crystal, symmetry, case, lab value, method, result
YPd₂Al, P6₃/mmc, "cadmium substituting for aluminum (Cd_Al), 1 in 8", -, r2SCAN+rVV10, substitutional energy 0.87 eV
stishovite (SiO2), P42/mnm, "(100) surface, 8.4 Å film", SiO2 (amorphous): ionisation energy 9.4 eV, HSEsol, ionization potential (IP) 10.06 eV